{"formula": "Zr₂BN (100)", "sg": "Cmcm, No. 63", "case": "8.3-Å-thick slab", "xc": "HISS", "theoretical band gap [eV]": 0.0}
{"formula": "CdI2-type CaI₂", "case": "freestanding sheet, 2 layers thick", "xc": "r2SCAN+D3(BJ)-ATM", "electron affinity [eV]": 2.7}
{"formula": "Ga₅AgCa₂", "sg": "Cmcm, No. 63", "xc": "r2SCAN", "bulk modulus [GPa]": 59}
{"formula": "NiCoTaSi₃", "sg": "R3m, No. 160", "case": "Al on the Si site (next to 3 Co and 1 Ni), 1-in-12 replacement", "xc": "r2SCAN", "density of states within about 0.4 eV of the Fermi level [states/eV per atom]": 0.186}
{"formula": "PdRu₄Si₅ (110)", "sg": "P4/mmm, No. 123", "case": "6.2-Å-thick slab", "xc": "PBEsol", "work function [eV]": 5.0}
{"formula": "ordered CdS₀.₅Se₀.₅", "sg": "Pmm2, No. 25", "case": "neutral vacancy on the Cd sublattice (site 6 of 6), supercell of 32 atoms", "xc": "r2SCAN", "theoretical widest gap near the Fermi level [eV]": 1.261, "theoretical gap between filled and empty levels [eV]": 0.000}
{"formula": "In₃Se₄ (110)", "sg": "C2/m, No. 12", "case": "7.6-Å-thick slab", "xc": "HSE06", "remark": "doubtful: it includes the strain energy of another functional's geometry", "surface energy [J/m²]": 0.2}
{"formula": "chalcopyrite-type SnZnP₂", "case": "Zr on the Zn site, 1-in-10 replacement", "xc": "BEEF-vdW", "theoretical widest gap near the Fermi level [eV]": 0.830, "theoretical gap between filled and empty levels [eV]": 0.000, "experimental value": "undoped SnZnP2 (I-42d): band gap = 1.66 eV"}
{"formula": "Pb₂La₅O₁₂", "sg": "C2/m, No. 12", "xc": "v2-sregTM", "density of states within about 0.4 eV of the Fermi level [states/eV per atom]": 0.931}
{"formula": "CuPN₂", "sg": "I-42d, No. 122", "case": "Pt on the Cu site, 1-in-8 replacement", "xc": "HSE06", "remark": "doubtful", "theoretical widest gap near the Fermi level [eV]": 1.593}
{"formula": "HfS₃", "sg": "P2₁/m, No. 11", "case": "Si on the S site (site 3 of 3), 1-in-24 replacement", "xc": "PBEsol", "net spin moment of the cell [μB]": 1.978, "largest spin moment on one atom [μB]": 0.882}
{"formula": "ordered Cd₀.₅Zn₀.₅S", "sg": "F-43m, No. 216", "case": "neutral vacancy on the S sublattice (next to 4 Cd), relative to the pure elements, supercell of 32 atoms", "xc": "PET-OMAD-S (machine-learned potential)", "formation energy [eV]": 1.8}